DFT results

With r2SCAN+rVV10, we obtain for WOCl4 on clean Mo(110) (non-dissociative adsorption, θ = 0.89 nm⁻²) (remark: this method missed its lab check; partly dissociated, with a bond stretched by over 18%; at best metastable, as a reacted form is lower in r2SCAN+rVV10) an E_ads (negative for stable adsorption) of -5.50 eV.

With rev-vdW-DF2, we obtain for SiH3CH3 coadsorbed with a pre-existing CH3CH(CH3)O adlayer (4.4 per nm²) on Si-terminated C54-TiSi2(111) (in-plane cell area 1.36 nm²) (remark: this method missed its lab check on clean surfaces; the surface itself rearranges; the layer rearranges into a lower form than its reference; an adsorbed state may be short-lived; the search may have missed a lower arrangement of the layer) an adsorption energy (negative values indicate binding) of -0.20 eV.

Calculations on adsorbed NF3 on fluorinated bixbyite-phase In2O3(111) with a bridging F density of 3.4 nm⁻² (non-dissociative adsorption, θ = 0.56 nm⁻²) with ωB97M-V//r2SCAN+rVV10 (remark: not checked against measurements; at best metastable, as a reacted form is lower in r2SCAN+rVV10) yield an E_ads (negative for stable adsorption) of -0.41 eV.

With r2SCAN+rVV10, we obtain for ethanethiol adsorbed on clean Cu(110) (non-dissociative adsorption, θ = 0.93 nm⁻²) (remark: this method missed its lab check) an E_ads (negative for stable adsorption) of -1.23 eV.

With rev-vdW-DF2, we obtain for Zn(C2H5)2 adsorbed on Ru(0001) precovered with 1.3 hfac per nm² (1.59 nm² cell, hfac: hexafluoroacetylacetonate) (remark: this method missed its lab check on clean surfaces; an adsorbed state may be short-lived; it may split as it lands) an adsorption energy (negative values indicate binding) of -0.50 eV.

Calculations on SiCl4 adsorbed on Si-terminated NbSi2(10-12) precovered with 16.3 F per nm² (1.53 nm² cell) with optB88-vdW//rev-vdW-DF2 (remark: the same calculation in rev-vdW-DF2 missed its lab check on clean surfaces; the surface itself rearranges; the layer rearranges into a lower form than its reference; the layer has a lower arrangement that the search missed; may include a further rebuilding of the surface) yield an adsorption energy (negative values indicate binding) of -0.46 eV and a change in adsorbate binding energy from the clean surface (positive = weakened, negative = strengthened) of 0.05 eV.

With r2SCAN+rVV10//rev-vdW-DF2, we obtain for I adatom on Ir(111) precovered with 7.8 CO per nm² (in-plane cell area 1.03 nm²) (remark: the same calculation in rev-vdW-DF2 missed its lab check on clean surfaces; the layer rearranges into a higher form than its reference, and a lower one may exist) an adsorption energy (negative values indicate binding) of -2.95 eV and a change in adsorbate binding energy from the clean surface (positive = weakened, negative = strengthened) of 0.40 eV.

Calculations on HCHO adsorbed on Rh(111) precovered with 1.9 (Cp) per nm² (1.57 nm² cell) with optB88-vdW//rev-vdW-DF2 (remark: the same calculation in rev-vdW-DF2 missed its lab check on clean surfaces) yield an adsorption energy (negative values indicate binding) of -1.14 eV.

With r2SCAN+rVV10//rev-vdW-DF2, we obtain for Al(CH3)2Cl on Al/Rh-terminated RhAl(110) with 15.8 preadsorbed Rh atoms per nm² (in-plane cell area 1.01 nm²) (remark: the same calculation in rev-vdW-DF2 missed its lab check on clean surfaces; an adsorbed state may be short-lived; it may split as it lands) an adsorption energy (negative values indicate binding) of -2.83 eV and a change in adsorbate binding energy from the clean surface (positive = weakened, negative = strengthened) of -0.97 eV.

With ωB97M-V//r2SCAN+rVV10, we obtain for SiMe3(NMe2) adsorbed on GaN(0001), with three F for every four top Ga atoms (coverage 0.95 per nm², intact) (remark: not checked against measurements; the slab has an unscreened polarization field; a bond of the surface opens) an E_ads (negative for stable adsorption) of -2.06 eV.

With rev-vdW-DF2//r2SCAN+rVV10, we obtain for ZrCl4 adsorbed on zinc-blende ZnS(110), with one H2S for each top Zn, a third of them split into SH and H (coverage 0.82 per nm², intact) (remark: not checked against measurements; at best metastable, as a reacted form is lower in r2SCAN+rVV10) an E_ads (negative for stable adsorption) of -0.83 eV.

With ωB97M-V//r2SCAN+rVV10, we obtain for adsorbed SiHCl3 on fluorinated bixbyite-phase Y2O3(111) with a bridging F density of 3.1 nm⁻² (non-dissociative adsorption, θ = 0.52 nm⁻²) (remark: not checked against measurements; at best metastable, as a reacted form is lower in r2SCAN+rVV10) an E_ads (negative for stable adsorption) of -2.04 eV.

Calculations on HBr on the As-dimer-terminated GaAs(100)-(2×2) surface with one H on each dimer (non-dissociative adsorption, θ = 0.78 nm⁻²) with rev-vdW-DF2//r2SCAN+rVV10 (remark: not checked against measurements) yield an E_ads (negative for stable adsorption) of -0.31 eV.

With r2SCAN+rVV10, we obtain for SiH(NMe2)3 adsorbed on Si0.5Ge0.5(100)-(2×1), with one Cl on each dimer atom (non-dissociative adsorption, θ = 0.82 nm⁻²) (remark: not checked against measurements; the gap nearly closes, so it's sensitive to the cell and method; one random arrangement of the alloy) an E_ads (negative for stable adsorption) of -0.51 eV.

With RPBE//rev-vdW-DF2, we obtain for HCl* on NiSi2(111) (Si-terminated) with 15.6 Ni per nm² pre-adsorbed (in-plane cell area 1.15 nm²) (remark: the same calculation in rev-vdW-DF2 missed its lab check on clean surfaces) an adsorption energy (negative values indicate binding) of 0.00 eV.

Calculations on Ti(N(CH3)2)2Cl2 adsorbed on Al-terminated Al3Ti(110) precovered with 17.1 Al per nm² (in-plane cell area 1.4 nm²) with rev-vdW-DF2 (remark: this method missed its lab check on clean surfaces) yield an adsorption energy (negative values indicate binding) of -0.82 eV and a change in adsorbate binding energy from the clean surface (positive = weakened, negative = strengthened) of 1.36 eV.

Calculations on PF3 adsorbed on the Al-terminated NiAl(100) surface with RPBE//rev-vdW-DF2 (remark: the same calculation in rev-vdW-DF2 missed its lab check) yield an adsorption energy (negative values indicate binding) of -1.61 eV and a ΔE_f (vs. HF(g), PH3(g), H2(g)) of -2.63 eV.

With HSE06-D3//r2SCAN+rVV10, we obtain for acetylacetone (enol) adsorbed on fluorinated rutile GeO2(110), with 5.6 terminal F and 5.6 bridging F per nm² (non-dissociative adsorption, θ = 0.93 nm⁻²) (remark: not checked against measurements; the gap nearly closes, so it's sensitive to the cell and method; depends on the slab's thickness) an E_ads (negative for stable adsorption) of -0.54 eV.

With rev-vdW-DF2, we obtain for Mo(CO)6 at the θ-TaN(0001) surface, fully NH-terminated on the next N sites (non-dissociative adsorption, θ = 1.12 nm⁻²) (remark: not checked against measurements; an idealized termination) an E_ads (negative for stable adsorption) of -0.36 eV.

Calculations on O3(ads) on bare α-phase Al2O3(1-102) (non-dissociative adsorption, θ = 0.82 nm⁻²) with HSE06-D3//r2SCAN+rVV10 (remark: the gap nearly closes, so it's sensitive to the cell and method) yield an E_ads (negative for stable adsorption) of -0.74 eV.

With RPBE-D3//r2SCAN+rVV10, we obtain for SF6 on fluorinated anatase-phase TiO2(101) with terminal and bridging F densities of 5.2 and 5.2 nm⁻² (non-dissociative adsorption, θ = 0.86 nm⁻²) (remark: not checked against measurements) an E_ads (negative for stable adsorption) of -0.17 eV.

Calculations on SiHCl3 adsorbed on the silicon-terminated (112) face of tetragonal MoSi2 already covered with 6.5 bromine atoms per square nanometer (in-plane cell area 1.24 nm²) with r2SCAN+rVV10//rev-vdW-DF2 (remark: the same calculation in rev-vdW-DF2 missed its lab check on clean surfaces; the surface itself rearranges; the layer rearranges into a lower form than its reference) yield an adsorption energy (negative values indicate binding) of -0.33 eV and a change in adsorbate binding energy from the clean surface (positive = weakened, negative = strengthened) of 0.08 eV.

Calculations on NH2 on an initially clean (110) surface of RuO2 (non-dissociative adsorption, θ = 0.85 nm⁻²) with rev-vdW-DF2 (remark: the same calculation in r2SCAN+rVV10 missed its lab check) yield an E_ads (negative for stable adsorption) of -2.78 eV.

With rev-vdW-DF2, we obtain for H2 on Cl-precovered (5.7 nm⁻²) Ni-terminated δ-Ni2Si(100), b<a<c (in-plane cell area 1.05 nm²) (remark: this method missed its lab check on clean surfaces) an adsorption energy (negative values indicate binding) of -0.54 eV and a change in adsorbate binding energy from the clean surface (positive = weakened, negative = strengthened) of 0.04 eV.

With optB88-vdW//rev-vdW-DF2, we obtain for SiCl4* on TaSi2(10-12) (Si-terminated) with 6.5 I per nm² pre-adsorbed (in-plane cell area 1.53 nm²) (remark: the same calculation in rev-vdW-DF2 missed its lab check on clean surfaces; the surface itself rearranges; an adsorbed state may be short-lived; the search may have missed a lower arrangement of the layer) an adsorption energy (negative values indicate binding) of -0.51 eV and a change in adsorbate binding energy from the clean surface (positive = weakened, negative = strengthened) of 0.02 eV.

With RPBE-D3//r2SCAN+rVV10, we obtain for NH2 adsorbed on graphite(0001) (coverage 0.77 per nm², intact) (remark: not checked against measurements) an E_ads (negative for stable adsorption) of -0.15 eV.

Calculations on SiH3CH3 adsorbed on Si-terminated PtSi(011) (axes b < a < c) precovered with 4.4 PF3 per nm² (1.58 nm² cell) with RPBE//rev-vdW-DF2 (remark: the same calculation in rev-vdW-DF2 missed its lab check on clean surfaces; the layer rearranges into a lower form than its reference; the search may have missed a lower arrangement of the layer) yield an adsorption energy (negative values indicate binding) of 0.12 eV and a change in adsorbate binding energy from the clean surface (positive = weakened, negative = strengthened) of -0.05 eV.

Calculations on O2 adsorbed on bare GaSb(110) (coverage 0.63 per nm², intact) with ωB97M-V//r2SCAN+rVV10 (remark: the same calculation in r2SCAN+rVV10 missed its lab check; a bond of the surface opens) yield an E_ads (negative for stable adsorption) of -1.18 eV.

Calculations on Ru(η5-C5H5)2 adsorbed on clean Pd(111) (non-dissociative adsorption, θ = 0.95 nm⁻²) with vdW-DF2 (remark: the same calculation in r2SCAN+rVV10 missed its lab check; partly dissociated, with a bond stretched by over 18%) yield an E_ads (negative for stable adsorption) of -0.29 eV.

With r2SCAN+rVV10, we obtain for HCOOH on fluorinated monoclinic ZrO2(-111) with 18.0 F/nm² (non-dissociative adsorption, θ = 0.75 nm⁻²) (remark: not checked against measurements; the surface is metastable, as it has a lower form; a bond of the surface opens) an E_ads (negative for stable adsorption) of -1.23 eV.

Calculations on H2 adsorbed on the N(CH3)2-precovered Al-terminated Al3Ta(110) surface (3.6 N(CH3)2/nm²) (in-plane cell area 1.4 nm²) with r2SCAN+rVV10//rev-vdW-DF2 (remark: the same calculation in rev-vdW-DF2 missed its lab check on clean surfaces) yield an adsorption energy (negative values indicate binding) of -0.06 eV and a change in adsorbate binding energy from the clean surface (positive = weakened, negative = strengthened) of -0.01 eV.

With rev-vdW-DF2, we obtain for (benzene)(1,3-cyclohexadiene)ruthenium adsorbed on bare β-Mo2N(001) (non-dissociative adsorption, θ = 0.69 nm⁻²) (remark: the same calculation in r2SCAN+rVV10 missed its lab check; partly dissociated, with a bond stretched by over 18%; the surface is metastable, as it has a lower form) an E_ads (negative for stable adsorption) of -3.18 eV.